Calculated properties

Compound, Symmetry, Method, Result
hexagonal SrCaGa2Si2, No. 194, r2SCAN, shortest Ga–Si bond length 2.44 angstrom; shortest Ca–Ga bond length 3.05 angstrom; shortest Sr–Si bond length 3.25 angstrom
orthorhombic NbVNi, No. 74, r2SCAN, imaginary part of the interband dielectric function at 0.5 eV 107; imaginary part of the interband dielectric function at 0.75 eV 67; imaginary part of the interband dielectric function at 1 eV 53; imaginary part of the interband dielectric function at 1.25 eV 47; imaginary part of the interband dielectric function at 1.5 eV 38; imaginary part of the interband dielectric function at 2 eV 28
triclinic Sn2H3CPO3Cl2, No. 2, r²SCAN+rVV10 shifted to the HSE06 gap, principal refractive index at 589 nm (11° from a) 1.92; n at 589 nm along the indicatrix axis 23° from the crystallographic c axis 1.97; refractive index at 589 nm in a direction 16° from the b axis 2.06
Ce2HfTiN5, Cmc21, r2SCAN, net magnetization 0.00 Bohr magnetons per atom